Simulation summary

formation of Al(CH<sub>3</sub>)<sub>2</sub>* and H* from AlH(CH<sub>3</sub>)<sub>2</sub>* on the Al/Co-terminated CoAl(110) slab at an initial coverage of 17.6 Co* per nm², 0.91 nm² cell
functional: optB88-vdW//rev-vdW-DF2
remark: the same calculation in rev-vdW-DF2 missed its lab check on clean surfaces' barriers; no saddle, as the path falls straight to the products; a reactant or product has no intact minimum; further bonds break past the saddle
highest energy on the proposed pathway, relative to the vapour-phase reactant: -1.49 eV

Zr (P63/mmc), Ca migration by the vacancy mechanism, on Zr's site, paired with a vacancy of Zr
functional: PBEsol on r2SCAN geometries
remark: the same calculation in r2SCAN missed its lab check on differences between solutes
E<sub>a</sub> for diffusion, equilibrium c<sub>v</sub>: 2.62 eV
activation energy for diffusion with a frozen-in vacancy concentration: 0.44 eV

SiH<sub>3</sub>N(CH<sub>3</sub>)<sub>2</sub>* → N(CH<sub>3</sub>)<sub>2</sub>* + SiH<sub>3</sub>* on Si-terminated NbSi<sub>2</sub>(10-12) with 13.7 preadsorbed Si atoms/nm², 1.53 nm² cell
functional: r2SCAN+rVV10//rev-vdW-DF2
remark: the same calculation in rev-vdW-DF2 missed its lab check on clean surfaces' barriers; the layer has a lower arrangement that the search missed; the surface itself rearranges
saddle-point energy with respect to the gaseous reactant: -0.56 eV

CuAu-I ordered GaInAs<sub>2</sub> (P-4m2, no. 115), H in an interstitial position complexed with a Be substitutional on Ga, In and Ga in alternate (001) planes (the real alloy is mostly random), charge 0, Cs symmetry, local vibrational mode: the 3rd highest of 6
functional: DFT-r2SCAN
remark: the cell may be too small; less sure, as it changed much with one k-point
Δω<sub>harm</sub> (H→D at the defect): -2.9 cm^-1
ν(H)/ν(D) (harmonic, H → D at the defect): 1.006

Co(CH<sub>3</sub>C(O)CC(CH<sub>3</sub>)O) adsorbed at the Co/Si-terminated (110) face of CoSi<sub>2</sub>
functional: RPBE//rev-vdW-DF2
remark: the same calculation in rev-vdW-DF2 missed its lab check
formation energy w.r.t. Co(s) + CH<sub>4</sub>(g) + H<sub>2</sub>O(g) + H<sub>2</sub>(g): 5.42 eV

gas-phase dissociative electron attachment e⁻ + ZnMe2(NCMe) → ZnMe(NCMe)⁻ (as loosely held pieces) + CH3, NCMe: acetonitrile
functional: CCSD(T)//ωB97X-D3(BJ)
remark: not checked against measurements
thermochemical reaction threshold ΔE(0 K): 2.13 eV

Si<sub>2</sub>N<sub>2</sub>O (Cmc2<sub>1</sub>, no. 36), vanadium substitutional on Si, charge -1, spin 1, about C1 symmetry, nucleus: Si with 1 O at 1.63 Å and 3 N at 1.67 to 1.74 Å, 3.0 Å from the atom with the most spin
functional: r2SCAN on HSE06 geometries
remark: the isotropic part lacks core polarization
²⁹Si isotropic hf coupling (A<sub>xx</sub> + A<sub>yy</sub> + A<sub>zz</sub>)/3: -12.8 MHz
anisotropic HF interaction constant b for ²⁹Si (defined by A∥ = a + 2b): -0.82 MHz

corundum (Al<sub>2</sub>O<sub>3</sub>), Au substitutional on Al, net spin 1 μB at charge +1 and 2 μB at charge 0
functional: DD-r2SCAN
configuration coordinate displacement ΔQ for the +1/0 transition: 1.84 amu^½ Å
maximum ionic displacement between the +1 and 0 charge states: 0.13 Å

amorphous In2O3, In atom (bonded to 5 O; to 6 O without the defect; 3.42 Å from the defect) at an O vacancy (charge +2; the missing O was bonded to 3 In; nearest metals In at 2.2 Å, In at 2.3 Å, In at 2.4 Å, In at 3.1 Å and In at 3.2 Å)
functional: DFT-r2SCAN
remark: such values missed their lab check, which had only other elements; a learned potential made the glass
C_Q(¹¹⁵In): 282 MHz
electric-field-gradient (EFG) asymmetry η: 0.88

HCHO* → HCO* + H* elementary reaction on Si-terminated ZrSi<sub>2</sub> ((021) facet, axes c < a < b)
functional: harmonic transition-state theory on RPBE//rev-vdW-DF2
log10 of the rate constant of the forward reaction in s⁻¹ at 200 °C: 0.6
log10 of the rate constant of the forward reaction in s⁻¹ at 300 °C: 2.8
log10 of the rate constant of the forward reaction in s⁻¹ at 400 °C: 4.3
log10 of the reverse rate coefficient in s⁻¹ per surface site at 300 °C, for unit coverages of the reacting species: 3.6
log₁₀ of the surface reaction probability per collision from the gas phase at 300 °C: -4.1

phosphosilicate glass with one P to eight Si (modelled as Si32P4O74), reaction Si-O + CH3OH → Si-OCH3 + H-O of one molecule with one Si-O bond, mean over 3 typical bonds
functional: PBE0-D3(BJ) on r2SCAN+rVV10 geometries
remark: barely checked against measurements; the glass is a bond-switching model; probably about 0.2 eV too low, to judge by coupled cluster on molecules
energy of the transition state with respect to the separated reactants (free molecule and glass): 1.80 eV
transition-state energy above the molecule's lowest state beside the bond: 2.18 eV

Al<sub>3</sub>Ni<sub>2</sub> (P-3m1, no. 164), B<sub>i</sub> diffusion, at rest B takes a site of Ni and pushes that atom out, in the fastest direction, within the (001) plane
functional: r2SCAN + harmonic transition-state theory
remark: not checked against measurements; the lowest interstitial has a host atom off its site, which may take a high barrier to reach; in the undisturbed crystal it would dissolve less, bind to vacancies more strongly and perhaps move faster; reaching this path from the most stable site may cost more
log10 of the diffusion coefficient in m²/s at 100 °C: -18.8
log10 of the diffusion coefficient in m²/s at 400 °C: -13.5
log10 of the diffusion coefficient in m²/s at 800 °C: -11.1
apparent activation energy of the diffusion coefficient at 400 °C: 0.87 eV
log10 of the diffusion pre-exponential factor D<sub>0</sub> (m²/s) at 400 °C: -7.0